| Compound | System | Method | Remark | Quadrupole coupling C_Q of ¹⁷O [MHz] |
|---|---|---|---|---|
| underdense amorphous InGaZnO4 of density 5.24 g/cm³ | O atom (bonded to 3 In and 1 Ga; 2.87 Å from the defect) at interstitial H (charge +1; as a hydroxyl; nearest metals In at 2.6 Å, In at 2.6 Å, In at 2.9 Å, Ga at 3.1 Å and In at 3.1 Å) | HSE06 on r2SCAN geometries | such values missed their lab check; a learned potential made the glass | 2.34 |